Computed values

formula  theory  Rh-C distance in the transition state (breaking bond) [Å]  magnitude of the transition state's imaginary frequency (rigid slab) [cm-1]  net Bader charge on the adsorbate in the transition state [e]  zero-point correction to the forward barrier [eV]
the reaction RhO(Cp)* → RhO* + (Cp)* on Rh(100)  rev-vdW-DF2  2.86  87  -0.75  -0.01